Calculated properties

[HSE06] potassium hexachloromanganate(II) [Im3̄m], point defect I_Cl, 1 out of 18: ΔE_sub = 0.9 eV
[HSE06] MgCaBa [C2/m], point defect Zr_Ca, 1 out of 12: ΔE_sub = 1.9 eV
[r2SCAN-L] Pt3Pd13 [Amm2], Au substituting for Pd (site 2 of 7), 1 in 26 (remark: doubtful: it includes the strain energy of another functional's geometry): ΔE_sub = -0.1 eV
[r2SCAN+SOC] Rh₄Y₂MgP₃ [C222], point defect Sb_P (8-fold site), 1 out of 9 (remark: doubtful: it includes the strain energy of another functional's geometry): ΔE_sub = 0.4 eV
[r2SCAN] ordered Ga₀.₈₇₅Al₀.₁₂₅As [Cmm2], point defect C_As (site 1 of 4), 1 out of 16 (remark: doubtful): ΔE_sub = 2.6 eV
[r2SCAN] Cu₃Pt₃Ti₂ [R32], point defect Zn_Pt, 1 out of 12: ΔE_sub = 1.0 eV
[r2SCAN] RbH₂OF [Pnma], point defect Br_F, 1 out of 8: ΔE_sub = 2.5 eV
[r2SCAN] Al₅Rh₄Ta [P4/mmm], point defect Ge_Al (site 1 of 3), 1 out of 20: ΔE_sub = 1.9 eV
[PET-MAD-S 1.6+D3(BJ) (machine-learned potential)] Sn₅Ge₅Si₂ [P3m1], point defect P_Ge (site 1 of 5), 1 out of 15: ΔE_sub = 0.1 eV
[PBEsol] NiCo₂Ru [Pmm2], point defect Mn_Co (next to 6 Co, 2 Ni and 4 Ru), 1 out of 16 (remark: doubtful): ΔE_sub = -0.1 eV
[PBEsol] ordered TiIn₀.₅Ga₀.₅ [P4/mmm], point defect W_Ti, 1 out of 16: ΔE_sub = 1.4 eV
[optB88-vdW] TiPtS2Se2 [Pm], Te substituting for Se (next to 1 Pt and 2 Ti), 1 in 8 (remark: doubtful: it includes the strain energy of another functional's geometry): ΔE_sub = 0.4 eV
[rVV10] ordered Sn₀.₅Ge₀.₅SSe [P2₁/m], point defect Ga_Sn, 1 out of 4: ΔE_sub = 0.3 eV
[MACE-MPA-0 (machine-learned potential)] ordered Sr₂NBr₀.₅I₀.₅ [R3̄m], point defect O_N, 1 out of 8: ΔE_sub = -3.2 eV
[r2SCAN+SOC] SnPd₅ [C2/m], point defect Pt_Pd (site 3 of 3), 1 out of 30 (remark: doubtful: it includes the strain energy of another functional's geometry): ΔE_sub = 0.2 eV
[MACE-MPA-0 (machine-learned potential)] PdV₇ [I4/mmm], point defect Pt_Pd, 1 out of 4: ΔE_sub = -1.1 eV